Calculated properties

At the PET-OMAD-S (machine-learned potential) level, ordered Si0.5Ge0.125Sn0.375 in Pmm2, No. 25 (external pressure of 1 GPa) shows an average volume per atom of 24.8 Å³ per atom.
According to LAK, RuCuZn in P4/nmm, No. 129 has a DOS within ~0.2 eV of EF of 0.472 states/eV per atom.